First-principles data

* BaPdSn (P213): AM05 density of states within about 0.4 eV of the Fermi energy 0.369 states/eV per atom
* F8 Mg1 Y2(0 1 0) (C2/m), 10.5 Å film: PBEsol E_vac − E_CBM 2.0 eV
* Fe2 Se2 Tl1 (I4/mmm), Co at the Fe position, 1 in 10: PBEsol ΔE_sub 0.2 eV
* V5S4 (I4/m), Sn substituting for V (7-fold site), 1 in 15: SOGGA density of states within about 0.4 eV of the Fermi energy 0.676 states/eV per atom
* cubic CaSiO3 perovskite (Pm-3m), Ti substituting for Ca, 1 in 8: r²SCAN+D3(BJ) theoretical largest gap near E_F 3.072 eV, theoretical HOMO-LUMO gap 1.785 eV
* Ca2 Sn1 Zn1 (P4/mmm), neutral Sn-on-Zn antisite, 32-atom cell, from the pure elements: MACE-MPA-0 (machine-learned potential) ΔE_f -0.6 eV
* SrTiO3 (R-3), (10-11) surface, 17.8 Å film: MS0 (remark: doubtful: it includes the strain energy of another functional's geometry) γ_surf 0.8 J/m^2
* IGZO (R3m), Ca at the Zn position, 1 in 4: r2SCAN ΔE_sub -2.7 eV
* Ca3 Na1 O6 Ru1 (R-3c), Mn at the Ru position, 1 in 4: r²SCAN+rVV10 (remark: not the ground state) ΔE_sub -1.7 eV
* chalcopyrite cadmium germanium arsenide, Ru at the Ge position, 1 in 8: r2SCAN lattice constant a 5.969 Å, lattice constant c 11.27 Å, ⟨d⟩ from the doped site to its 4 NNs 2.351 Å, change in average atomic volume -0.579 %
* Mg2 Sr1 Y1(1 1 0) (P4/mmm), 11.1 Å film: PBEsol density of states within about 0.2 eV of the Fermi energy 1.037 states/eV per atom
* Al3 In1 Mg2 Te8 (Pm): HSE06 theoretical density 4.481 g/cm3, mean nearest-neighbour distance 2.653 Å, lattice constant a 7.536 Å, lattice parameter b 8.708 Å, lattice constant c 7.557 Å, lattice parameter β (conventional cell) 109.0 degrees
* Co1 Ni3 Pt1(1 1 0) (I4mm), 5.5 Å film: PBEsol density of states within about 0.2 eV of the Fermi energy 1.579 states/eV per atom, spin polarisation of the electronic states near the Fermi level -60.01 %, max. atomic spin moment m_s 1.946 μB
* La1 Ni2 P1 Sn1(1 0 0) (P4/nmm), 4.3 Å film: r2SCAN γ_surf 1.0 J/m^2
* Au2 Cu4 Pd1 Sn5 (P3m1), Mn at the Cu position (site 1 of 4), 1 in 12: HSE06 (remark: doubtful) net spin magnetic moment per cell 4.054 μB
* Mg3 O8 Sn2 Zn1 (Imm2), neutral native Mg interstitial, 28-atom cell, from the pure elements: MACE-MPA-0 (machine-learned potential) ΔE_f 1.5 eV
* gold difluoride (Cmce), Cu at the Au position, 1 in 8: r²SCAN+D3(BJ) (remark: doubtful) density of states within about 0.4 eV of the Fermi energy 0.058 states/eV per atom, net spin magnetic moment per cell 0.000 μB, spin polarisation of the electronic states near the Fermi level -4.77 %
* O1 S2 Y2 (P2₁/c), P at the S position (5-fold site), 1 in 16: HSE06 theoretical largest gap near E_F 1.577 eV, theoretical HOMO-LUMO gap 1.468 eV, net spin magnetic moment per cell 1 μB, max. atomic spin moment m_s 0.526 μB
* Cs3PSe2S (Cm): PBEsol E_mix (ref. Cs₃PS₃ and Cs₃PSe₃, both R3m) 1.209 meV per atom
* Br2 Cl2 Pt1 (P-1), Te at the Br position, 1 in 14: rMGGAC net spin magnetic moment per cell 0.994 μB, max. atomic spin moment m_s 0.521 μB
* Pb5 S1 Se2 Te2 (C2/m): PET-MAD-S 1.6 (machine-learned potential) bulk modulus K 45 GPa
* Ge1 Si2 Sn3(0 1 0) (Cm), 4.2 Å film, hydrogen-capped: HISS (remark: doubtful: this k-mesh is coarse for a metal) E_vac − E_CBM 2.7 eV
* Ba3 La1 Mg4(1 1 0) (P4/mmm), 8.8 Å film: HSEsol density of states within about 0.2 eV of the Fermi energy 1.078 states/eV per atom
* Pt7 Sn3 (C2/m): PET-OMat-S (machine-learned potential) bulk modulus K 159 GPa